| Formula | Space group | Method | Longitudinal speed of sound in a polycrystal [km/s] | Transverse speed of sound in a polycrystal [km/s] | Elastic Debye temperature [K] |
|---|---|---|---|---|---|
| MnPd$_{4}$Zn$_{3}$ | Pmmm | DFT (PBEsol) | 4.931 | 2.462 | 342.3 |
| CoPtNi$_{2}$ | I-4m2 | DFT (PBEsol) | 5.422 | 2.886 | 423.2 |
| Fe$_{2}$CrMn | Immm | DFT (PBEsol) | 6.679 | 3.365 | 508.0 |
| Sr$_{5}$PbTe$_{6}$ | P-31m | N12 | 3.324 | 1.881 | 187.4 |